Formula  Symmetry  Case  Theory  Work function φ [eV]
BaTl8  I4/mmm, No. 139  (2 0 -3) facet  r²SCAN+rVV10  3.41
Sc2Ti2N3  C2/m, No. 12  (1 0 1) facet  r2SCAN  2.76
TiGeSe  P4/nmm, No. 129  (0 0 1) facet  r2SCAN  5.14
TaTc  Pm-3m, No. 221  (1 0 0) facet  r2SCAN  3.12
Pd8CuAu2  C2/m  (31-1) surface  r2SCAN  5.00
Sc3Si  P42/n  (111) surface  r2SCAN  3.15
Ba2Pd17  R-3m, No. 166  (10-11) facet  r2SCAN  3.83
Hf3GeN  Cmcm, No. 63  (1 3 1) facet  r2SCAN  3.78
CaGa5  P6/mmm, No. 191  (20-21) facet  r²SCAN+rVV10  3.81
SnTe5  P2/m, No. 10  (1 1 -1) facet  r²SCAN+rVV10  4.89
ordered W0.75Mo0.25  Fm-3m, No. 225  (2 1 1) facet  r2SCAN  4.23
CeNi2Si2  I4/mmm, No. 139  (0 0 1) facet  r2SCAN  2.33
Li2TaO3  Immm  (103) surface  r2SCAN  2.18
Zr5Hg3  I4/mcm, No. 140  (0 0 1) facet  r2SCAN  3.76
Sc6Ni5Ru  Cmmm  (100) surface, no spin  r2SCAN  3.75
TiV4W  C2/m, No. 12  (3 1 -2) facet  r2SCAN  4.63
ThCoGe  P4/nmm, No. 129  (0 0 1) facet, spin-unpolarized  r2SCAN  2.30
Zr2Zn2In  Cmmm, No. 65  (0 6 1) facet  r2SCAN  4.08
Fe2Co  Cmcm, No. 63  (0 1 0) facet  r2SCAN  4.95
LaPdCuSi2  I-4m2, No. 119  (1 1 2) facet  r2SCAN  3.92
Ba6SnSbN2  P-6m2  (11-20) surface  r2SCAN  2.14
LiMgCuAl  F-43m, No. 216  (1 1 0) facet  PBEsol  3.66
VAl  Cmmm, No. 65  (1 1 1) facet  r2SCAN  4.57
CaAl5  P6/mmm, No. 191  (11-22) facet  r²SCAN+rVV10  4.03